Calculated properties

r2SCAN predicts that cleavage fracture on a (111) plane decorated with Ag_Rh substitutional defects in Rh (space group #225) (silver sheet concentration 4.0/nm², equivalent to 1 in every 4 primitive planar cells, neutral supercell, split at an interlayer distance of 2.19 Å) (remark: this method missed its lab check; r2SCAN probably overstates the clean faces' magnetism) has a change in relaxed work of separation per Ag atom (bulk-to-surface segregation energy, negative if embrittling) of -1.02 eV and a relative change in relaxed W<sub>sep</sub> vs. the pure crystal of -14.3 %.